First-principles data

| Compound | Case | Method | Result |
|---|---|---|---|
| gaseous AlOF | name: fluorooxoaluminium | ωB97M-V//ωB97X-D3(BJ) | O 2p share of the orbital emptied by vertical ionization 88 %; Al 3p share of the orbital emptied by vertical ionization 9 %; root-mean-square radius of the orbital emptied by vertical ionization 1.0 Å |
| gaseous SnF2(OH)2 | name: difluorodihydroxotin | ωB97M-V//ωB97X-D3(BJ) | O 2p share of the orbital emptied by vertical ionization 93 %; F 2p share of the orbital emptied by vertical ionization 4 %; root-mean-square radius of the orbital emptied by vertical ionization 1.2 Å |
| gaseous AlO(OH) | name: hydroxooxoaluminium | ωB97M-V//ωB97X-D3(BJ) | O 2p share of the orbital emptied by vertical ionization 89 %; Al 3p share of the orbital emptied by vertical ionization 9 %; root-mean-square radius of the orbital emptied by vertical ionization 1.0 Å |
| gaseous VO2F | name: fluorodioxovanadium | ωB97M-V//ωB97X-D3(BJ) | O 2p share of the orbital emptied by vertical ionization 98 %; root-mean-square radius of the orbital emptied by vertical ionization 1.5 Å |
| gaseous InH2(OH) | name: dihydrido(hydroxo)indium | ωB97M-V//ωB97X-D3(BJ) | O 2p share of the orbital emptied by vertical ionization 57 %; H 1s share of the orbital emptied by vertical ionization 30 %; In 5p share of the orbital emptied by vertical ionization 8 %; root-mean-square radius of the orbital emptied by vertical ionization 1.8 Å |
| gaseous PO2 | name: phosphorus dioxide | ωB97M-V//ωB97X-D3(BJ) | O 2p share of the orbital emptied by vertical ionization 48 %; P 3s share of the orbital emptied by vertical ionization 30 %; P 3p share of the orbital emptied by vertical ionization 14 %; share of the orbital emptied by vertical ionization that lies outside the free atoms' occupied shells 7 %; root-mean-square radius of the orbital emptied by vertical ionization 1.5 Å |
| gaseous TiF4(OH2) | name: aquatetrafluorotitanium | ωB97M-V//ωB97X-D3(BJ) | O 2p share of the orbital emptied by vertical ionization 54 %; F 2p share of the orbital emptied by vertical ionization 46 %; root-mean-square radius of the orbital emptied by vertical ionization 1.8 Å |
| gaseous GaCl2(OtBu) | name: (tert-butoxo)dichlorogallium | ωB97M-V//ωB97X-D3(BJ) | O 2p share of the orbital emptied by vertical ionization 61 %; C 2p share of the orbital emptied by vertical ionization 25 %; H 1s share of the orbital emptied by vertical ionization 4 %; root-mean-square radius of the orbital emptied by vertical ionization 1.6 Å |
| gaseous HCOCl | name: formyl chloride | ωB97M-V//ωB97X-D3(BJ) | O 2p share of the orbital emptied by vertical ionization 68 %; Cl 3p share of the orbital emptied by vertical ionization 21 %; H 1s share of the orbital emptied by vertical ionization 10 %; root-mean-square radius of the orbital emptied by vertical ionization 1.5 Å |
| gaseous Bi(OtBu)3 | name: tris(tert-butoxo)bismuth | ωB97M-V//ωB97X-D3(BJ) | O 2p share of the orbital emptied by vertical ionization 61 %; C 2p share of the orbital emptied by vertical ionization 15 %; Bi 6p share of the orbital emptied by vertical ionization 10 %; Bi 6s share of the orbital emptied by vertical ionization 7 %; root-mean-square radius of the orbital emptied by vertical ionization 2.4 Å |
| gaseous SiO | name: silicon monoxide | ωB97M-V//ωB97X-D3(BJ) | O 2p share of the orbital emptied by vertical ionization 50 %; Si 3s share of the orbital emptied by vertical ionization 29 %; Si 3p share of the orbital emptied by vertical ionization 16 %; root-mean-square radius of the orbital emptied by vertical ionization 1.5 Å |
| gaseous InF(OH)2 | name: fluorodihydroxoindium | ωB97M-V//ωB97X-D3(BJ) | O 2p share of the orbital emptied by vertical ionization 98 %; root-mean-square radius of the orbital emptied by vertical ionization 1.9 Å |
| gaseous PO(OH)2 | name: dihydroxooxophosphorus | ωB97M-V//ωB97X-D3(BJ) | O 2p share of the orbital emptied by vertical ionization 44 %; P 3p share of the orbital emptied by vertical ionization 24 %; P 3s share of the orbital emptied by vertical ionization 23 %; share of the orbital emptied by vertical ionization that lies outside the free atoms' occupied shells 7 %; root-mean-square radius of the orbital emptied by vertical ionization 1.6 Å |
| gaseous CF3CH2OCF2CHF2 | name: 1,1,2,2-tetrafluoroethyl 2,2,2-trifluoroethyl ether | ωB97M-V//ωB97X-D3(BJ) | O 2p share of the orbital emptied by vertical ionization 61 %; F 2p share of the orbital emptied by vertical ionization 13 %; H 1s share of the orbital emptied by vertical ionization 13 %; C 2p share of the orbital emptied by vertical ionization 11 %; root-mean-square radius of the orbital emptied by vertical ionization 1.6 Å |
| gaseous GeOI2 | name: diiodooxogermanium | ωB97M-V//ωB97X-D3(BJ) | O 2p share of the orbital emptied by vertical ionization 82 %; I 5p share of the orbital emptied by vertical ionization 16 %; root-mean-square radius of the orbital emptied by vertical ionization 1.6 Å |
| gaseous SiH3(OAc) | name: (acetato)silane | ωB97M-V//ωB97X-D3(BJ) | O 2p share of the orbital emptied by vertical ionization 86 %; C 2p share of the orbital emptied by vertical ionization 8 %; root-mean-square radius of the orbital emptied by vertical ionization 1.4 Å |